First-principles data

crystal	symmetry	functional	remark	result
LiLuTeSe	R3m	HSE06	-	computed band gap 1.83 eV
LuCo<sub>2</sub>Al	Fm-3m	LDA	-	volumetric mass density 9.98 g/cm³; electronic density of states at the Fermi level N(E<sub>F</sub>) 0.23 per eV per atom
TiCoH<sub>3</sub>	Cmcm	PBEsol	the magnetic order is undecided	largest atomic magnetic moment 0.23 Bohr magnetons; saturation magnetisation μ_0M_s 0.13 T; abs(P(E<sub>F</sub>)) 14 %; lowest energy among non-FM spin configurations, referenced to FM 1 meV per magnetic atom
Cs<sub>2</sub>PtSb<sub>2</sub>	Cmcm	PBE	-	formation energy per atom -0.50 eV per atom
KFe(CO<sub>3</sub>)<sub>2</sub>	R-3	r2SCAN	-	largest atomic magnetic moment 3.96 Bohr magnetons; saturation magnetisation μ_0M_s 0.00 T; lowest energy among non-FM spin configurations, referenced to FM -29 meV per magnetic atom
ordered KBr<sub>0.5</sub>Cl<sub>0.5</sub>	I4<sub>1</sub>/amd	HSEsol	-	magnetization M 0.00 μB/atom
Li<sub>6</sub>Mg<sub>2</sub>Mn<sub>3</sub>O<sub>8</sub>	C2	r2SCAN	-	magnetization M 0.00 μB/atom
YPt2Pb	P63/mmc	r2SCAN	-	compression modulus 124 GPa